DFT results

Q: What does ωB97M-V//ωB97X-D3(BJ) give for gaseous SiOCl⁺ (cation of: chlorooxosilicon)?
A: The ground-state spin multiplicity is 1.

Q: What does DD-PBE0 on HSE06 geometries give for Ga$_\text{Si}$ in α-quartz silica [P3$_{2}$21, No. 154] (charge +1, spin 1, about C1 symmetry, nucleus: O with 1 Si at 1.61 Å and 1 Ga at 1.74 Å, 2.86 Å from the atom with the most spin) (remark: HSE06, which gave the structure, may spread the hole too far)?
A: The isotropic ¹⁷O hyperfine coupling a is -3.55 MHz, the axial ¹⁷O hyperfine coupling b (A∥ = a + 2b) is 2.30 MHz, the quadrupole coupling eQVzz/h of ¹⁷O is -6.01 MHz and the net spin on the atom (in its Voronoi cell) is 0.045 electrons.

Task: estimate the ωB97M-V//ωB97X-D3(BJ) result for the gas-phase ion-pair formation e⁻ + GaMeI2 → GaI2⁻ + CH3⁺ + e⁻ (remark: not checked against measurements).
Answer: thermochemical threshold energy at 0 K 9.50 eV

Q: What does r2SCAN ΔSCF give for Y$_\text{Mg}$ in cubic magnesium oxide (MgO) [Fm-3m, No. 225] (charge +1, atom: Mg with 6 O at 2.05 to 2.16 Å, 3.1 Å from the defect) (remark: such values missed their lab check, which had only other elements; the frozen core may make Mg's shifts 10 to 20% too large)?
A: The core-level Mg 2p binding-energy shift (relative to the perfect crystal) is 0.50 eV, the initial-state part of the Mg 2p shift (relative to the perfect crystal) is 0.52 eV and the final-state (screening) part of the Mg 2p shift (relative to the perfect crystal) is -0.02 eV.

Q: What does r2SCAN+rVV10 give for a slab model of the tetragonal ZrO$_{2}$ (112) surface (P42/nmc, free-standing, 10 cation layers) (indexing cell: 3.6 × 3.6 × 5.2 Å, adsorbates: none) (remark: not checked against measurements)?
A: The mean cation Bader charge in cation layer 1 (counted from the surface, mean of both faces) is 2.60 e, the mean cation Bader charge in cation layer 2 (counted from the surface, mean of both faces) is 2.66 e, the mean cation Bader charge in cation layer 3 (counted from the surface, mean of both faces) is 2.69 e, the mean cation Bader charge in cation layer 4 (counted from the surface, mean of both faces) is 2.68 e and the mean cation Bader charge in cation layer 5 (counted from the surface, mean of both faces) is 2.69 e.

Task: estimate the r2SCAN+rVV10 result for rutile TiO2 ((111) film at +2% biaxial strain, space group C2, the ideal rutile cell's axes a ≤ b) (remark: this method missed its lab check; functionals give different space groups; r2SCAN+rVV10 missed a lab check of how strain shifts anatase's soft mode; undoped rutile TiO2 comes out much too soft).
Answer: soft-mode frequency along a 73 cm-1, soft-mode frequency along b 73 cm-1, soft-mode frequency along c 73 cm-1, soft-mode share of the ionic permittivity along a 0.36, soft-mode share of the ionic permittivity along b 0.36 and soft-mode share of the ionic permittivity along c 0.20

Task: estimate the transition-state theory on optB88-vdW//r2SCAN+rVV10 result for the reaction BuNH2 → C4H10N* + H* (by N-H scission; BuNH2 = butylamine) on bare Mo(110) (1.12 nm² cell, gas at 10 Pa) (remark: r2SCAN+rVV10 missed its lab check on sticking probabilities; with estimated vibrations).
Answer: log10 of the rate constant of the reaction from the adsorbed state in s⁻¹ (250 °C) 6.4

Task: estimate the transition-state theory on r2SCAN+rVV10 result for Mo(CO)6 adsorbed on a full inhibitor layer of butylamine (bound by BuNH2 → C4H11N*; 1.7 per nm²), less one molecule per cell, on amorphous Si$_{3}$N$_{4}$ film surface with NH$_{2}$ and NH site densities of 4.3 and 4.3 nm⁻², respectively (surface cell area 1.16 nm²) (remark: not checked against measurements; one patch of a glass that a learned potential made; the slab has a lower form; with estimated vibrations).
Answer: Arrhenius activation energy of molecular desorption (250 °C) 0.48 eV, log10 of the prefactor of molecular desorption in s⁻¹ (250 °C) 16.4, log10 of the rate constant of molecular desorption in s⁻¹ (150 °C) 10.7, log10 of the rate constant of molecular desorption in s⁻¹ (250 °C) 11.8 and log10 of the rate constant of molecular desorption in s⁻¹ (350 °C) 12.5

Q: What does B3LYP-D4/C-PCM with no outer waters give for aqueous [Fe(C2H5NO2)(OH)(H2O)4]²⁺ (octahedral, sextet, ligand bound by 1 carboxyl O, protonated at amine N; ligand, in any protonation state: glycinate)?
A: The highest harmonic wavenumber is 3820 cm-1.

Task: estimate the rev-vdW-DF2 result for the reaction CH2NH* → CHNH* + H* on Si-terminated tetragonal WSi2(112) (remark: this method missed its lab check).
Answer: activation barrier from the adsorbed reactant 1.14 eV and energy of the transition state relative to the gas-phase reactant -0.70 eV

Q: What does HSE06 ΔSCF on r2SCAN geometries give for an O atom (neighbours In at 2.07 Å (which has 5 O), In at 2.11 Å (5 O), In at 2.14 Å (6 O)) in amorphous In2O3 (defect-free, quenched sample 3) (remark: not checked against measurements; a learned potential made the glass)?
A: The core-level O 1s binding-energy shift (relative to its element's mean in the defect-free film) is -0.07 eV.

Task: estimate the HSE06 result for the (N$_\text{O}$ + N$_\text{O}$) complex in monoclinic hafnium oxide [P2$_{1}$/c, No. 14] (charge +1, spin 1/2, on the O site with 3 Hf at a mean 2.08 Å and the O site with 3 Hf at a mean 2.08 Å, about C1 symmetry, nucleus: Hf with 6 O at 2.06 to 2.27 Å and 1 N at 2.20 Å, 3.01 Å from the atom with the most spin) (remark: the isotropic part lacks core polarization).
Answer: principal ¹⁷⁷Hf hyperfine value (smallest in size) 82.7 MHz, principal ¹⁷⁷Hf hyperfine value (middle in size) 83.0 MHz and principal ¹⁷⁷Hf hyperfine value (largest in size) 99.9 MHz